Calculated properties

isolated W⁰–W⁰ atom pair, for the lowest-energy unrestricted determinant found; scalar-relativistic r²SCAN; expectation value of S² (1.6 Å apart): 0.15; expectation value of S² (1.8 Å apart): 0.00; expectation value of S² (2 Å apart): 1.58